Computed values

* Sr2Pt4Ga3Bi [C222]: HSE electronic density of states near the Fermi level (within about 0.4 eV) 0.355 states/eV per atom
* Fe7Co [R-3m], neutral V_{Fe} defect (site 4 of 4), simulation box of 32 atoms: LDA electronic density of states near the Fermi level (within about 0.4 eV) 1.069 states/eV per atom, spin polarisation in the vicinity of the Fermi level 3.65 %, net spin magnetisation per cell 70.89 μ_B, largest atomic spin magnetic moment 2.568 μ_B
* La3AgAl3Ge2 [P31m], neutral Al_{i} defect, simulation box of 27 atoms: HSE electronic density of states near the Fermi level (within about 0.4 eV) 0.378 states/eV per atom
* La2ScZrAs4 [P2/m], neutral La vacancy (site 2 of 2), 32-atom cell: rev-vdW-DF2 electronic density of states near the Fermi level (within about 0.4 eV) 0.233 states/eV per atom